## amorphous multicomponent oxide with In, Ga and Zn cations in a mole ratio of 5:1:3, In atom (bonded to 6 O; to 5 O without the defect; 2.67 Å from the defect) at interstitial H (charge -1; as a hydroxyl; nearest metals Zn at 2.4 Å, In at 2.6 Å, Zn at 2.6 Å, In at 2.7 Å and Zn at 2.9 Å)
DFT-r2SCAN results
remark: not checked against measurements; a learned potential made the glass; it may ionize in a larger cell; metals trap two of the electrons, and in HSE06 such forms are almost never as stable as charge +1; includes a lasting rearrangement of the glass; without the cell's charged background, about 0.2 eV higher per unit of positive charge; with the core hole its sign may differ
In 1s binding energy shift in the initial-state approximation, relative to the In mean in the pristine film: -0.31 eV
change in the atom's initial-state In 1s binding energy on introducing the defect: -0.08 eV

## amorphous In-Ga-Zn oxide (In:Ga:Zn = 1:1:4), In atom (bonded to 5 O; 3.80 Å from the defect) at an O vacancy (charge +2; the missing O was bonded to 2 In and 2 Zn; nearest metals Zn at 2.4 Å, In at 2.4 Å, In at 2.4 Å, Zn at 2.9 Å and Zn at 3.4 Å)
DFT-r2SCAN results
remark: not checked against measurements; a learned potential made the glass; without the cell's charged background, about 0.2 eV higher per unit of positive charge; with the core hole its sign may differ
In 1s binding energy shift in the initial-state approximation, relative to the In mean in the pristine film: 0.28 eV
change in the atom's initial-state In 1s binding energy on introducing the defect: 0.16 eV

## amorphous InGaZnO4 (cooled at 270 K/ps), In atom (bonded to 6 O; 3.65 Å from the defect) at an O vacancy (charge +2; the missing O was bonded to 2 In and 2 Zn; nearest metals Zn at 1.6 Å, Zn at 1.9 Å, In at 2.5 Å, In at 2.6 Å and Ga at 3.0 Å)
DFT-r2SCAN results
remark: not checked against measurements; a learned potential made the glass; includes a lasting rearrangement of the glass; without the cell's charged background, about 0.2 eV higher per unit of positive charge; with the core hole its sign may differ
In 1s binding energy shift in the initial-state approximation, relative to the In mean in the pristine film: -0.10 eV
change in the atom's initial-state In 1s binding energy on introducing the defect: -0.14 eV

## amorphous indium-zinc oxide (1:1 In:Zn), In atom (bonded to 6 O; 3.66 Å from the defect) at an O vacancy (charge +2; the missing O was bonded to 4 In; nearest metals In at 2.3 Å, In at 2.3 Å, In at 2.3 Å, In at 2.5 Å and In at 3.3 Å)
DFT-r2SCAN results
remark: not checked against measurements; a learned potential made the glass; the structure isn't a minimum in HSE06; includes a lasting rearrangement of the glass; without the cell's charged background, about 0.2 eV higher per unit of positive charge; with the core hole its sign may differ
In 1s binding energy shift in the initial-state approximation, relative to the In mean in the pristine film: 0.06 eV
change in the atom's initial-state In 1s binding energy on introducing the defect: 0.03 eV

## amorphous In-Ga oxide (In:Ga = 3:1), In atom (bonded to 5 O; to 4 O without the defect; 2.92 Å from the defect) at interstitial H (charge -1; as a hydroxyl; nearest metals In at 2.6 Å, In at 2.8 Å, In at 2.8 Å, In at 2.9 Å and Ga at 3.0 Å)
DFT-r2SCAN results
remark: not checked against measurements; a learned potential made the glass; the structure isn't a minimum in HSE06; it may ionize in a larger cell; metals trap two of the electrons, and in HSE06 such forms are almost never as stable as charge +1; includes a lasting rearrangement of the glass; without the cell's charged background, about 0.2 eV higher per unit of positive charge; with the core hole its sign may differ
In 1s binding energy shift in the initial-state approximation, relative to the In mean in the pristine film: 0.24 eV
change in the atom's initial-state In 1s binding energy on introducing the defect: 0.17 eV

## amorphous multicomponent oxide with In, Ga and Zn cations in a mole ratio of 2:1:1, In atom (bonded to 6 O; 3.50 Å from the defect) at interstitial H (charge +1; as a hydroxyl; nearest metals Zn at 2.3 Å, In at 2.6 Å, In at 2.7 Å, In at 2.9 Å and In at 2.9 Å)
DFT-r2SCAN results
remark: not checked against measurements; a learned potential made the glass; without the cell's charged background, about 0.2 eV higher per unit of positive charge; with the core hole its sign may differ
In 1s binding energy shift in the initial-state approximation, relative to the In mean in the pristine film: 0.01 eV
change in the atom's initial-state In 1s binding energy on introducing the defect: 0.06 eV

## amorphous multicomponent oxide with In, Ga and Zn cations in a mole ratio of 3:1:2, In atom (bonded to 4 O and 1 H; to 5 O without the defect; 2.16 Å from the defect) at an O vacancy holding one H (charge +1; as H on metal; the missing O was bonded to 2 In and 1 Ga; nearest metals Ga at 1.8 Å, In at 2.2 Å, In at 2.4 Å, Ga at 3.4 Å and Zn at 3.5 Å)
DFT-r2SCAN results
remark: not checked against measurements; a learned potential made the glass; without the cell's charged background, about 0.2 eV higher per unit of positive charge; with the core hole its sign may differ
In 1s binding energy shift in the initial-state approximation, relative to the In mean in the pristine film: 0.97 eV
change in the atom's initial-state In 1s binding energy on introducing the defect: 0.60 eV

## amorphous In-Ga-Zn oxide (In:Ga:Zn = 2:1:2), In atom (bonded to 5 O; 3.59 Å from the defect) at an O vacancy holding one H (charge +1; as H on metal; the missing O was bonded to 1 In, 1 Ga and 1 Zn; nearest metals Ga at 1.8 Å, Zn at 1.9 Å, In at 2.2 Å, In at 3.5 Å and Ga at 3.5 Å)
DFT-r2SCAN results
remark: not checked against measurements; a learned potential made the glass; without the cell's charged background, about 0.2 eV higher per unit of positive charge; with the core hole its sign may differ
In 1s binding energy shift in the initial-state approximation, relative to the In mean in the pristine film: 0.43 eV
change in the atom's initial-state In 1s binding energy on introducing the defect: 0.00 eV

## amorphous multicomponent oxide with In, Ga and Zn cations in a mole ratio of 3:1:1, In atom (neighbours O at 2.14, 2.18, 2.24, 2.27 and 2.36 Å; H at 1.80 Å; nearest metal Ga at 3.04 Å; 1.8 Å from the defect) at an O vacancy holding one H (charge -1; as H on metal; the missing O was bonded to 3 In; nearest metals In at 1.8 Å, In at 1.9 Å, In at 2.1 Å, Ga at 3.5 Å and In at 3.7 Å)
DFT-r2SCAN results
remark: not checked against measurements; a learned potential made the glass; it may ionize in a larger cell; metals trap two of the electrons, and in HSE06 such forms are almost never as stable as charge +1; without the cell's charged background, about 0.2 eV higher per unit of positive charge; with the core hole its sign may differ
In 1s binding energy shift in the initial-state approximation, relative to the In mean in the pristine film: 0.24 eV
change in the atom's initial-state In 1s binding energy on introducing the defect: 0.16 eV

## amorphous multicomponent oxide with In, Ga and Zn cations in a mole ratio of 1:3:2, In atom (bonded to 5 O; 3.80 Å from the defect) at interstitial H (charge -1; as H on metal; nearest metals Ga at 1.6 Å, Zn at 2.0 Å, Ga at 2.6 Å, Ga at 2.9 Å and Ga at 3.0 Å)
DFT-r2SCAN results
remark: not checked against measurements; a learned potential made the glass; usually not the lowest form at this charge; without the cell's charged background, about 0.2 eV higher per unit of positive charge; with the core hole its sign may differ
In 1s binding energy shift in the initial-state approximation, relative to the In mean in the pristine film: 0.15 eV
change in the atom's initial-state In 1s binding energy on introducing the defect: -0.19 eV

## amorphous In-Ga-Zn oxide (In:Ga:Zn = 5:1:6), In atom (bonded to 4 O and 1 H; to 5 O without the defect; 1.87 Å from the defect) at an O vacancy holding one H (charge +1; as H on metal; the missing O was bonded to 1 In, 1 Ga and 2 Zn; nearest metals Ga at 1.8 Å, Zn at 2.0 Å, In at 2.1 Å, Zn at 2.7 Å and Zn at 3.0 Å)
DFT-r2SCAN results
remark: not checked against measurements; a learned potential made the glass; without the cell's charged background, about 0.2 eV higher per unit of positive charge; with the core hole its sign may differ
In 1s binding energy shift in the initial-state approximation, relative to the In mean in the pristine film: 0.14 eV
change in the atom's initial-state In 1s binding energy on introducing the defect: 0.49 eV

## amorphous multicomponent oxide with In, Ga and Zn cations in a mole ratio of 2:2:1, In atom (bonded to 5 O; 3.52 Å from the defect) at interstitial H (charge +1; as a hydroxyl; nearest metals Ga at 2.4 Å, Zn at 2.5 Å, Ga at 2.5 Å, Ga at 2.8 Å and In at 2.9 Å)
DFT-r2SCAN results
remark: not checked against measurements; a learned potential made the glass; includes a lasting rearrangement of the glass; without the cell's charged background, about 0.2 eV higher per unit of positive charge; with the core hole its sign may differ
In 1s binding energy shift in the initial-state approximation, relative to the In mean in the pristine film: 0.19 eV
change in the atom's initial-state In 1s binding energy on introducing the defect: -0.19 eV

## amorphous In-Ga-Zn oxide (In:Ga:Zn = 3:2:1), In atom (bonded to 6 O; 3.96 Å from the defect) at interstitial H (charge -1; as H on metal; nearest metals In at 1.9 Å, In at 2.0 Å, Ga at 2.8 Å, Ga at 3.0 Å and In at 3.5 Å)
DFT-r2SCAN results
remark: not checked against measurements; a learned potential made the glass; the structure isn't a minimum in HSE06; usually not the lowest form at this charge; without the cell's charged background, about 0.2 eV higher per unit of positive charge; with the core hole its sign may differ
In 1s binding energy shift in the initial-state approximation, relative to the In mean in the pristine film: 0.00 eV
change in the atom's initial-state In 1s binding energy on introducing the defect: 0.04 eV

## amorphous In2O3, In atom (bonded to 6 O; 3.74 Å from the defect) at an O vacancy holding two H (charge +2; as one H on metal and a hydroxyl; the missing O was bonded to 4 In; nearest metals In at 1.9 Å, In at 2.2 Å, In at 2.3 Å, In at 2.5 Å and In at 3.7 Å)
DFT-r2SCAN results
remark: not checked against measurements; a learned potential made the glass; without the cell's charged background, about 0.2 eV higher per unit of positive charge; with the core hole its sign may differ
In 1s binding energy shift in the initial-state approximation, relative to the In mean in the pristine film: 0.34 eV
change in the atom's initial-state In 1s binding energy on introducing the defect: 0.06 eV

## amorphous multicomponent oxide with In, Ga and Zn cations in a mole ratio of 10:1:1, In atom (neighbours O at 2.15, 2.17, 2.18, 2.18, 2.22 and 2.22 Å; nearest metal In at 3.14 Å; 2.91 Å from the defect) at interstitial H (charge +1; as a hydroxyl; nearest metals In at 2.5 Å, In at 2.6 Å, In at 2.8 Å, In at 2.9 Å and In at 2.9 Å)
DFT-r2SCAN results
remark: not checked against measurements; a learned potential made the glass; the structure isn't a minimum in HSE06; includes a lasting rearrangement of the glass; without the cell's charged background, about 0.2 eV higher per unit of positive charge; with the core hole its sign may differ
In 1s binding energy shift in the initial-state approximation, relative to the In mean in the pristine film: -0.34 eV
change in the atom's initial-state In 1s binding energy on introducing the defect: -0.29 eV

## amorphous indium-zinc oxide (1:3 In:Zn), In atom (bonded to 5 O; 3.60 Å from the defect) at an O vacancy (charge 0; the missing O was bonded to 3 In and 1 Zn; nearest metals In at 2.0 Å, In at 2.0 Å, In at 2.7 Å, Zn at 2.7 Å and Zn at 2.9 Å)
DFT-r2SCAN results
remark: not checked against measurements; a learned potential made the glass; it may ionize in a larger cell; with the core hole its sign may differ
In 1s binding energy shift in the initial-state approximation, relative to the In mean in the pristine film: 0.27 eV
change in the atom's initial-state In 1s binding energy on introducing the defect: -0.04 eV

## amorphous In-Ga-Zn oxide (In:Ga:Zn = 4:1:1), In atom (bonded to 5 O; 3.93 Å from the defect) at interstitial H (charge -1; as H on metal; nearest metals Zn at 1.7 Å, In at 2.1 Å, Ga at 2.2 Å, In at 3.2 Å and In at 3.7 Å)
DFT-r2SCAN results
remark: not checked against measurements; a learned potential made the glass; usually not the lowest form at this charge; includes a lasting rearrangement of the glass; without the cell's charged background, about 0.2 eV higher per unit of positive charge; with the core hole its sign may differ
In 1s binding energy shift in the initial-state approximation, relative to the In mean in the pristine film: -0.06 eV
change in the atom's initial-state In 1s binding energy on introducing the defect: 0.17 eV

## amorphous indium-zinc oxide (5:1 In:Zn), In atom (bonded to 7 O; to 6 O without the defect; 3.93 Å from the defect) at an O vacancy holding two H (charge 0; as two H on metals; the missing O was bonded to 3 In; nearest metals In at 2.0 Å, In at 2.1 Å, In at 2.3 Å, In at 2.8 Å and In at 3.3 Å)
DFT-r2SCAN results
remark: not checked against measurements; a learned potential made the glass; with the core hole its sign may differ
In 1s binding energy shift in the initial-state approximation, relative to the In mean in the pristine film: 0.69 eV
change in the atom's initial-state In 1s binding energy on introducing the defect: 0.11 eV

## amorphous multicomponent oxide with In, Ga and Zn cations in a mole ratio of 1:1:2, In atom (bonded to 6 O; 3.95 Å from the defect) at an O vacancy (charge +2; the missing O was bonded to 3 In and 1 Zn; nearest metals In at 2.1 Å, In at 2.2 Å, Zn at 2.4 Å, In at 2.8 Å and Zn at 3.5 Å)
DFT-r2SCAN results
remark: not checked against measurements; a learned potential made the glass; includes a lasting rearrangement of the glass; without the cell's charged background, about 0.2 eV higher per unit of positive charge; with the core hole its sign may differ
In 1s binding energy shift in the initial-state approximation, relative to the In mean in the pristine film: -0.36 eV
change in the atom's initial-state In 1s binding energy on introducing the defect: -0.18 eV

## amorphous indium-gallium oxide (2:1 In:Ga), In atom (bonded to 5 O and 1 H; to 6 O without the defect; 1.99 Å from the defect) at interstitial H (charge -1; as H on metal; nearest metals In at 1.9 Å, In at 2.0 Å, In at 2.4 Å, Ga at 2.7 Å and Ga at 3.2 Å)
DFT-r2SCAN results
remark: not checked against measurements; a learned potential made the glass; usually not the lowest form at this charge; without the cell's charged background, about 0.2 eV higher per unit of positive charge; with the core hole its sign may differ
In 1s binding energy shift in the initial-state approximation, relative to the In mean in the pristine film: -0.21 eV
change in the atom's initial-state In 1s binding energy on introducing the defect: 0.08 eV

## amorphous indium-zinc oxide (2:1 In:Zn), In atom (bonded to 6 O; 2.75 Å from the defect) at interstitial H (charge +1; as a hydroxyl; nearest metals Zn at 2.3 Å, In at 2.6 Å, In at 2.7 Å, In at 2.8 Å and In at 2.8 Å)
DFT-r2SCAN results
remark: not checked against measurements; a learned potential made the glass; without the cell's charged background, about 0.2 eV higher per unit of positive charge; with the core hole its sign may differ
In 1s binding energy shift in the initial-state approximation, relative to the In mean in the pristine film: 0.07 eV
change in the atom's initial-state In 1s binding energy on introducing the defect: 0.20 eV

## amorphous multicomponent oxide with In, Ga and Zn cations in a mole ratio of 1:2:1, In atom (bonded to 6 O; 3.43 Å from the defect) at interstitial H (charge -1; as H on metal; nearest metals Zn at 1.7 Å, In at 2.0 Å, In at 2.6 Å, Zn at 3.0 Å and Ga at 3.1 Å)
DFT-r2SCAN results
remark: not checked against measurements; a learned potential made the glass; usually not the lowest form at this charge; without the cell's charged background, about 0.2 eV higher per unit of positive charge; with the core hole its sign may differ
In 1s binding energy shift in the initial-state approximation, relative to the In mean in the pristine film: -0.14 eV
change in the atom's initial-state In 1s binding energy on introducing the defect: -0.43 eV

## amorphous indium-gallium oxide (1:1 In:Ga), In atom (bonded to 6 O; 3.97 Å from the defect) at an O vacancy holding one H (charge -1; as H on metal; the missing O was bonded to 3 In; nearest metals In at 1.7 Å, In at 1.9 Å, In at 2.4 Å, Ga at 3.4 Å and In at 3.4 Å)
DFT-r2SCAN results
remark: not checked against measurements; a learned potential made the glass; metals trap two of the electrons, and in HSE06 such forms are almost never as stable as charge +1; without the cell's charged background, about 0.2 eV higher per unit of positive charge; with the core hole its sign may differ
In 1s binding energy shift in the initial-state approximation, relative to the In mean in the pristine film: -0.34 eV
change in the atom's initial-state In 1s binding energy on introducing the defect: 0.09 eV

## amorphous multicomponent oxide with In, Ga and Zn cations in a mole ratio of 4:2:3, In atom (bonded to 5 O and 1 H; to 5 O without the defect; 2.25 Å from the defect) at an O vacancy holding two H (charge +2; as one H on metal and a hydroxyl; the missing O was bonded to 3 In; nearest metals In at 2.1 Å, In at 2.5 Å, Zn at 2.8 Å, In at 2.9 Å and Zn at 3.4 Å)
DFT-r2SCAN results
remark: not checked against measurements; a learned potential made the glass; without the cell's charged background, about 0.2 eV higher per unit of positive charge; with the core hole its sign may differ
In 1s binding energy shift in the initial-state approximation, relative to the In mean in the pristine film: 0.80 eV
change in the atom's initial-state In 1s binding energy on introducing the defect: 0.40 eV

## amorphous indium-gallium oxide (1:2 In:Ga), In atom (bonded to 5 O; to 6 O without the defect; 2.33 Å from the defect) at an O vacancy holding one H (charge +1; as H on metal; the missing O was bonded to 1 In and 2 Ga; nearest metals Ga at 1.9 Å, Ga at 2.0 Å, In at 2.3 Å, In at 3.3 Å and Ga at 3.5 Å)
DFT-r2SCAN results
remark: not checked against measurements; a learned potential made the glass; without the cell's charged background, about 0.2 eV higher per unit of positive charge; with the core hole its sign may differ
In 1s binding energy shift in the initial-state approximation, relative to the In mean in the pristine film: 0.18 eV
change in the atom's initial-state In 1s binding energy on introducing the defect: 0.47 eV